Computed values

Within HSE06 hybrid DFT, the (100) surface of Cs2PbBr4 in C2/m (12.5 Å film) is found to have an EA of 2.10 eV.

Within GGA-PBEsol, a (1 1 0)-oriented zircon-type cerium(IV) silicate surface (film thickness 4.9 Å) is found to have an EA of 5.79 eV.

A (110) slab of SrCaSn (~11 Å thick, outermost Ca replaced by Mg) was studied in DFT-LDA, where its EA equals 3.24 eV.

Within vdW-DF-C09, a free-standing 2D crystal of BiAsSe3 in R3m, no. 160 (1 ML) is found to have an EA of 4.91 eV.

Within HSE06+D3(BJ), a free-standing 2D crystal of ordered AuBr0.5I0.5 in P4_2cm, no. 101 (4 ML) (remark: doubtful) is found to have an EA of 2.70 eV.

Within HSE06 hybrid DFT, a (10-10) slab of PbSnS2 (≈8-Å-thick layer, film plane {211} in the underlying cubic frame, outermost Pb exchanged for Hg) is found to have an EA of 4.21 eV.

Within GGA-PBEsol, a (1 0 1)-oriented PoGa2Se4 surface in I4/m, no. 87 (film thickness 9.7 Å) is found to have an EA of 4.14 eV.

Within HISS+SOC, a (1 1 0)-oriented chalcopyrite Ga0.5Al0.5As surface (film thickness 14.0 Å) is found to have an EA of 4.14 eV.

The (11-20) surface of Zr2N2S in P-3m1 (5.4 Å film) was studied in r2SCAN meta-GGA, where its EA equals 3.05 eV.

Within PBEsol+D3(BJ), the (11-20) surface of NaCd4P3 in R-3m (10.8 Å film) is found to have an EA of 4.29 eV.

a (1 0 0)-oriented Na2ZnSiSe4 surface in I-4, no. 82 (film thickness 6.7 Å) was studied in GGA-PBEsol, where its EA equals 3.44 eV.

Within GGA-PBEsol, a (1 0 0)-oriented NdZnAsO surface in P4/nmm, no. 129 (film thickness 8.0 Å) is found to have an EA of 3.75 eV.

Within r2SCAN meta-GGA, a (11-20)-oriented LiAgC2 surface in P-6m2, no. 187 (film thickness 9.4 Å) is found to have an EA of 4.25 eV.

a (1 0 0)-oriented ordered In0.4Al0.6Sb surface in Imm2, no. 44 (film thickness 8.9 Å) was studied in HSE06 hybrid DFT, where its EA equals 3.78 eV.

Within r2SCAN+rVV10, a (0 0 1) slab of calcium carbonate (CaCO3) in P-1, no. 2 (film thickness 18.7 Å) is found to have an EA of 1.05 eV.

a (1 0 0)-oriented KLiCrO4 surface in I-4, no. 82 (film thickness 8.3 Å) was studied in HSE12s, where its EA equals 3.53 eV.